At the r²SCAN level, TmAgHfS₄ (space group Imma) shows a density-of-states mass of conduction electrons of 0.41 mₑ, a conduction band effective density of states N_c at 300 K of 6.7e+18 cm^-3, an energy separation to the next conduction band of 0.23 eV, a hole effective mass m_h* of 0.56 mₑ, a m*_DOS,h of 0.75 mₑ and an effective density of states in the valence band at 300 K of 1.6e+19 cm^-3.

At the r²SCAN level, Na₄CePu₃S₈ (space group R-3m) shows a density-of-states mass of conduction electrons of 14 mₑ, a conduction band effective density of states N_c at 300 K of 1.3e+21 cm^-3, a gap to the next-higher conduction band in the same spin channel of 0.00 eV, an exchange splitting between the conduction band minima of the two spin channels of 0.96 eV, a m*_DOS,h of 15 mₑ and an effective density of states in the valence band at 300 K of 1.4e+21 cm^-3.

At the r²SCAN+rVV10 level, Cu₃NbTe₃Se (space group R3m) shows a density-of-states mass of conduction electrons of 2.3 mₑ, a conduction band effective density of states N_c at 300 K of 8.8e+19 cm^-3, an energy separation to the next conduction band of 0.43 eV, a hole effective mass m_h* of 0.46 mₑ, a m*_DOS,h of 0.45 mₑ and an effective density of states in the valence band at 300 K of 7.5e+18 cm^-3.

At the r²SCAN+rVV10 level, YbYCl₆ (space group C2) shows a density-of-states mass of conduction electrons of 23 mₑ, a conduction band effective density of states N_c at 300 K of 2.8e+21 cm^-3, a gap to the next-higher conduction band in the same spin channel of 4.39 eV, a hole effective mass m_h* of 8.7 mₑ, an in-plane m_h* of 6.6 mₑ and a m*_DOS,h of 11 mₑ.